Simulation summary

crystal	space group	method	result
tetragonal Al2TeSe4	I4/m, No. 87	r2SCAN with spin-orbit coupling	r2SCAN spin splitting at the valence band maximum 0.000 meV; α_R (VBM, r2SCAN) 0.00 eV Å; r2SCAN spin splitting at the conduction band minimum 0.000 meV; Rashba coupling strength α_R at the bottom of the conduction band in r2SCAN 0.00 eV Å; valley splitting at the valence band maximum (r2SCAN) 0.000 meV
rhombohedral TlInS2	R-3m, No. 166	r2SCAN with spin-orbit coupling	r2SCAN spin splitting at the valence band maximum 0.000 meV; α_R (VBM, r2SCAN) 0.00 eV Å; r2SCAN spin splitting at the conduction band minimum 0.000 meV; Rashba coupling strength α_R at the bottom of the conduction band in r2SCAN 0.00 eV Å; valley splitting at the valence band maximum (r2SCAN) 0.000 meV
triclinic Re4Se3S5	P1, No. 1	r2SCAN with spin-orbit coupling	r2SCAN spin splitting at the valence band maximum 36 meV; r2SCAN spin splitting at the conduction band minimum 2 meV; Rashba coupling strength α_R at the bottom of the conduction band in r2SCAN 0.08 eV Å; fraction of the CBM spin texture along a single axis (r2SCAN) 77 %; overall uniaxial spin fraction at the conduction band minimum in r²SCAN 77 %
monoclinic Na2PdBr4	C2/m, No. 12	r2SCAN with spin-orbit coupling	r2SCAN spin splitting at the valence band maximum 0.000 meV; α_R (VBM, r2SCAN) 0.00 eV Å; r2SCAN spin splitting at the conduction band minimum 0.000 meV; Rashba coupling strength α_R at the bottom of the conduction band in r2SCAN 0.00 eV Å; valley splitting at the valence band maximum (r2SCAN) 0.000 meV
monoclinic KI3Cl2	P21/m, No. 11	r2SCAN with spin-orbit coupling	r2SCAN spin splitting at the valence band maximum 0.000 meV; α_R (VBM, r2SCAN) 0.00 eV Å; r2SCAN spin splitting at the conduction band minimum 0.000 meV; Rashba coupling strength α_R at the bottom of the conduction band in r2SCAN 0.00 eV Å; valley splitting at the valence band maximum (r2SCAN) 0.000 meV
cubic In2SiF6	Fm-3m, No. 225	r2SCAN with spin-orbit coupling	r2SCAN spin splitting at the valence band maximum 0.000 meV; α_R (VBM, r2SCAN) 0.00 eV Å; r2SCAN spin splitting at the conduction band minimum 0.000 meV; Rashba coupling strength α_R at the bottom of the conduction band in r2SCAN 0.00 eV Å; valley splitting at the valence band maximum (r2SCAN) 0.000 meV
orthorhombic PbBrCl	Pnma, No. 62	r2SCAN with spin-orbit coupling	r2SCAN spin splitting at the valence band maximum 0.000 meV; α_R (VBM, r2SCAN) 0.00 eV Å; r2SCAN spin splitting at the conduction band minimum 0.000 meV; Rashba coupling strength α_R at the bottom of the conduction band in r2SCAN 0.00 eV Å; valley splitting at the valence band maximum (r2SCAN) 0.000 meV
cubic TlInCl2	Fm-3m, No. 225	r2SCAN with spin-orbit coupling	r2SCAN spin splitting at the valence band maximum 0.000 meV; α_R (VBM, r2SCAN) 0.00 eV Å; r2SCAN spin splitting at the conduction band minimum 0.000 meV; Rashba coupling strength α_R at the bottom of the conduction band in r2SCAN 0.00 eV Å; valley splitting at the valence band maximum (r2SCAN) 0.000 meV
rhombohedral PbInSeBr	R3m, No. 160	r2SCAN with spin-orbit coupling	r2SCAN spin splitting at the valence band maximum 0.000 meV; α_R (VBM, r2SCAN) 0.18 eV Å; r²SCAN VB-edge uniaxial spin fraction 50 %; overall single-axis fraction of the VBM spin texture (r2SCAN) 50 %; r2SCAN spin splitting at the conduction band minimum 80 meV
BiAsO4	Pmn21	r2SCAN with spin-orbit coupling	r2SCAN spin splitting at the valence band maximum 29 meV; r2SCAN spin splitting at the conduction band minimum 619 meV; valley splitting at the valence band maximum (r2SCAN) 0.000 meV
monoclinic SbSeI	C2/m, No. 12	r2SCAN with spin-orbit coupling	r2SCAN spin splitting at the valence band maximum 0.000 meV; α_R (VBM, r2SCAN) 0.00 eV Å; r2SCAN spin splitting at the conduction band minimum 0.000 meV; Rashba coupling strength α_R at the bottom of the conduction band in r2SCAN 0.00 eV Å; valley splitting at the valence band maximum (r2SCAN) 0.000 meV
tetragonal HgZnCl4	P-42c, No. 112	r2SCAN with spin-orbit coupling	r2SCAN spin splitting at the valence band maximum 0.000 meV; α_R (VBM, r2SCAN) 0.01 eV Å; r2SCAN spin splitting at the conduction band minimum 0.000 meV; Rashba coupling strength α_R at the bottom of the conduction band in r2SCAN 0.00 eV Å; valley splitting at the valence band maximum (r2SCAN) 0.000 meV
rhombohedral K3TlF4	R3m, No. 160	r2SCAN with spin-orbit coupling	r2SCAN spin splitting at the valence band maximum 3 meV; α_R (VBM, r2SCAN) 0.15 eV Å; r²SCAN VB-edge uniaxial spin fraction 50 %; overall single-axis fraction of the VBM spin texture (r2SCAN) 50 %; r2SCAN spin splitting at the conduction band minimum 71 meV
orthorhombic SnBr2	Pnma, No. 62	r2SCAN with spin-orbit coupling	r2SCAN spin splitting at the valence band maximum 0.000 meV; α_R (VBM, r2SCAN) 0.00 eV Å; r2SCAN spin splitting at the conduction band minimum 0.000 meV; Rashba coupling strength α_R at the bottom of the conduction band in r2SCAN 0.00 eV Å; valley splitting at the valence band maximum (r2SCAN) 0.000 meV
hexagonal MoTeSe	P-6m2, No. 187	r2SCAN with spin-orbit coupling	r2SCAN spin splitting at the valence band maximum 197 meV; r2SCAN spin splitting at the conduction band minimum 17 meV; valley splitting at the valence band maximum (r2SCAN) 197 meV
monoclinic Sb2TeSe2	Cm, No. 8	r2SCAN with spin-orbit coupling	r2SCAN spin splitting at the valence band maximum 46 meV; r2SCAN spin splitting at the conduction band minimum 2 meV; Rashba coupling strength α_R at the bottom of the conduction band in r2SCAN 0.09 eV Å; fraction of the CBM spin texture along a single axis (r2SCAN) 74 %; overall uniaxial spin fraction at the conduction band minimum in r²SCAN 74 %
monoclinic BaSb2O4	C2/m, No. 12	r2SCAN with spin-orbit coupling	r2SCAN spin splitting at the valence band maximum 0.000 meV; α_R (VBM, r2SCAN) 0.00 eV Å; r2SCAN spin splitting at the conduction band minimum 0.000 meV; Rashba coupling strength α_R at the bottom of the conduction band in r2SCAN 0.00 eV Å; valley splitting at the valence band maximum (r2SCAN) 0.000 meV
monoclinic Tl2CdThSe4	P2/m, No. 10	r2SCAN with spin-orbit coupling	r2SCAN spin splitting at the valence band maximum 0.000 meV; α_R (VBM, r2SCAN) 0.00 eV Å; r2SCAN spin splitting at the conduction band minimum 0.000 meV; Rashba coupling strength α_R at the bottom of the conduction band in r2SCAN 0.00 eV Å; valley splitting at the valence band maximum (r2SCAN) 0.000 meV
rhombohedral BiAlO3	-	r2SCAN with spin-orbit coupling	r2SCAN spin splitting at the valence band maximum 26 meV; r2SCAN spin splitting at the conduction band minimum 37 meV; Rashba coupling strength α_R at the bottom of the conduction band in r2SCAN 0.51 eV Å; fraction of the CBM spin texture along a single axis (r2SCAN) 56 %; overall uniaxial spin fraction at the conduction band minimum in r²SCAN 48 %
trigonal NaLaGeI3Br3	P3, No. 143	r2SCAN with spin-orbit coupling	r2SCAN spin splitting at the valence band maximum 51 meV; r2SCAN spin splitting at the conduction band minimum 19 meV; valley splitting at the valence band maximum (r2SCAN) 51 meV
orthorhombic In2AsSeBr	Pmn21, No. 31	r2SCAN with spin-orbit coupling	r2SCAN spin splitting at the valence band maximum 7 meV; α_R (VBM, r2SCAN) 0.43 eV Å; r²SCAN VB-edge uniaxial spin fraction 100 %; overall single-axis fraction of the VBM spin texture (r2SCAN) 100 %; r2SCAN spin splitting at the conduction band minimum 2 meV
cubic K3TlCl4	Pm-3m, No. 221	r2SCAN with spin-orbit coupling	r2SCAN spin splitting at the valence band maximum 0.000 meV; α_R (VBM, r2SCAN) 0.00 eV Å; conduction-band split-off energy (r2SCAN) 1.12 eV; r2SCAN spin splitting at the conduction band minimum 0.000 meV; Rashba coupling strength α_R at the bottom of the conduction band in r2SCAN 0.00 eV Å
trigonal Rb2TlIBr2	P-3m1, No. 164	r2SCAN with spin-orbit coupling	r2SCAN spin splitting at the valence band maximum 0.000 meV; α_R (VBM, r2SCAN) 0.00 eV Å; r2SCAN spin splitting at the conduction band minimum 0.000 meV; Rashba coupling strength α_R at the bottom of the conduction band in r2SCAN 0.00 eV Å; valley splitting at the valence band maximum (r2SCAN) 0.000 meV
Ba4SbTe2F7	R3m	r2SCAN with spin-orbit coupling	r2SCAN spin splitting at the valence band maximum 122 meV; r2SCAN spin splitting at the conduction band minimum 43 meV; Rashba coupling strength α_R at the bottom of the conduction band in r2SCAN 0.93 eV Å; fraction of the CBM spin texture along a single axis (r2SCAN) 50 %; overall uniaxial spin fraction at the conduction band minimum in r²SCAN 50 %